DFT results

crystal  system  method  remark  classical hole capture barrier at charge +5 from the configuration coordinate diagram [eV]  ΔE_b for h⁺ capture (Marcus), initial charge state +5 [eV]
monoclinic HfO₂  P_O defect, 3-fold Hf-coordinated O site, mean distance 2.08 Å, total magnetic moment 1 μB for q = +6 and 0 μB for q = +5, metastable configuration for q = +5  DD-r2SCAN  it has rearranged away from the named sites; one charge is never the lowest (negative U); an unsure charge correction; one vibration describes it poorly; the host also self-traps holes; such barriers missed their lab check, and real ones can be far lower  0.04  0.02